compound  case  functional  softest optical mode frequency at q = 0 (negative if unstable) [cm-1]
titanium(IV) sulfide  free-standing 2D crystal  PET-MAD-S 1.6 (machine-learned potential)  128.9